First-principles data

At the r2SCAN+U level, Cu2GaCrO4 [P-3m1, trigonal] shows a heat of formation of -1.67 eV atom⁻¹.

According to r²SCAN, SrPbSiO4 [P2_12_12_1, orthorhombic] has a maximum thickness-shear electromechanical coupling coefficient k² of 1.0 %, a maximum clamped-film piezoelectric constant e31,f of 0.32 C m⁻² and a max. energy harvesting FoM of 0.58 GPa.

At the r²SCAN level, NbFeSb [F-43m, cubic] (evaluated at temperature T = 600 K) shows a median mean free path of heat carriers of 24 nm, a median velocity of the phonons responsible for heat conduction of 3.1 km s⁻¹ and a median phonon lifetime (heat-carrying modes) of 6.9 ps.

According to HSE06+SOC, electrons in Cu2SiSe2S [Cmc21] has a S (300 K, doping 1e+18 cm⁻³) of -527 uV/K, a S (300 K, doping 1e+19 cm⁻³) of -332 uV/K, a S (300 K, doping 1e+20 cm⁻³) of -158 uV/K and a S (300 K, doping 1e+21 cm⁻³) of -48 uV/K.